Simulation summary

Formula	System	Functional	⁶⁹Ga quadrupole coupling constant [MHz]	Spin-up minus spin-down electron count in the atom's Voronoi cell [electrons]
wurtzite gallium nitride	complex formed by oxygen replacing nitrogen and lithium replacing gallium, charge +1, spin 1, about C1 symmetry, nucleus: Ga with 4 N at 1.92 to 1.95 Å, 1.95 Å from the atom with the most spin	r²SCAN on HSE06 geometries	10.9	-0.007